First-principles data

Within HISS, BaCa₂P₂(101̄1) surface [P3̄m1, No. 164] (3.6 Å thin film) is found to have an EA of 1.7 eV. Al₅NP₃As(010) surface [Imm2, No. 44] (7.5 Å thin film) was studied in TASK, where its EA equals 3.6 eV. A (001) slab of BaCaSn (roughly 10 Å in thickness, outermost Ba sites occupied by Sr) was studied in DFT (PBEsol), where its EA equals 2.4 eV. Within DFT (PBEsol), AgBi₂O₃F(010) surface [P2₁/m, No. 11] (5.3 Å thin film) is found to have an EA of 3.3 eV. Within hybrid DFT (HSE06), K₃Na₂I₅(010) surface [Immm, No. 71] (6.8 Å thin film) is found to have an EA of 1.6 eV. Within DFT (PBEsol), B1 strontium sulfide(001) surface (17.9 Å thin film) is found to have an EA of 2.3 eV. Within SG4, the (001) surface plane of Y₂Se₃ (yttrium(III) selenide) [Fddd, No. 70] (18.1 Å thin film) is found to have an EA of 3.6 eV. Within HSE06+D3, a two-dimensional (2D) nanosheet of InSbSe₃ [P3m1, No. 156] (3-layer stack) (remark: doubtful) is found to have an EA of 4.3 eV.